1. hydrolysis of the Si–N bond in the silicon nitride cluster model Si(NHSiH₃)(NH₂)₂-NHSiH₃ by water in aqueous solution, 3 further explicit waters, in pure water, associative path: ωB97M-V/SMD//B3LYP-D4 (remark: this method missed its lab check) Gibbs free energy of the fourth intermediate (adduct) relative to the separated reactants at 25 °C 13.2 kJ mol⁻¹, G(fifth intermediate, adduct) − G(separated reactants) at 25 °C 18.1 kJ mol⁻¹
2. cubic Mo (Im3̄m), (100) cleavage through a layer of substitutional Au on Mo sites, 2.52 Au per nm² or 1 per 4 primitive cells of the plane, neutral cell, cut between atomic planes 1.58 Å apart: PBEsol on rescaled r²SCAN geometries (remark: the same calculation in r2SCAN missed its lab check; may be of another magnetic state) relaxed ΔW_sep per Au atom (bulk-to-surface E_seg, negative if embrittling) -2.75 eV, relaxed (W_sep − W_sep,pure)/W_sep,pure -15.9 %
3. tetragonal HfSiO₄ (I4₁/amd), Ni substitutional on Hf, net spin 2 μB at charge 0 and 3 μB at charge -1: r2SCAN (remark: one charge would lose its carrier to a band; such energies were too low in their lab check) vertical optical emission energy, conduction band to defect, charge 0 before capture 1.26 eV, vertical hole photoionization energy of the defect in charge state 0 4.73 eV
4. trigonal Ni₂Al₃ (P3̄m1), Fe substitutional on Al, the lowest of the inequivalent sites: PBEsol on r²SCAN geometries (remark: not checked against measurements) dissolution energy of Fe with elemental bulk Fe and Al as reference states 1.88 eV
5. the gas-phase abstraction RhCl3 + GeH3 → RhCl2 + GeH3Cl: transition-state theory with Eckart tunneling on PBE0-D3(BJ)//ωB97X-D3(BJ) (remark: not checked against measurements; in ωB97M-V at 300 °C it's limited by collisions, so only an upper bound; a ground state's spin is unsure; needs a change of spin, so may be far slower; overstated, as the saddle lies below the reactants) log10 of the high-pressure-limit rate constant (cm³ molecule⁻¹ s⁻¹) at 100 °C for the doublet pathway -9.5, log10 of the high-pressure-limit rate constant (cm³ molecule⁻¹ s⁻¹) at 200 °C for the doublet pathway -9.5, log10 of the high-pressure-limit rate constant (cm³ molecule⁻¹ s⁻¹) at 300 °C for the doublet pathway -9.4, log10 of the high-pressure-limit rate constant (cm³ molecule⁻¹ s⁻¹) at 400 °C for the doublet pathway -9.4
6. ZnO (space group P6_3mc) doped with 5.9×10²⁰ cm⁻³ of Cd replacing 1.39% of the Zn atoms, periodic array of neutral dopants, at the undoped r2SCAN lattice, site symmetry 3m: r2SCAN (remark: not checked against measurements) average first-shell distance around cadmium 2.161 Å, minimum nearest-neighbour distance of Cd 2.156 Å, longest bond length around Cd 2.176 Å, shift of Cd away from its nominal lattice site 0.01 Å, average bond length of the replaced host atom before doping 1.973 Å
7. one V atom on free-standing monolayer 1H-MoS2 with Re in place of one Mo: rev-vdW-DF2 on r²SCAN+rVV10 geometries (remark: not checked against measurements; a trap on the path costs more to leave; assumes that the spin changes freely) through-plane migration barrier across the sheet from the landing site 0.80 eV
8. free-standing (1̄11) slab of monoclinic (P21/c) ZrO₂ with 6 cation layers, bare, doped with 1 Ta for Zr and 1 N for O per 44 Å² cell, dopants in the outermost cation layer: one-shot HSE06 on r²SCAN+rVV10 orbitals and geometries (remark: the same calculation in r2SCAN+rVV10 missed its lab check) E_seg relative to the middle of the film (negative means favorable) -0.439 eV per Ta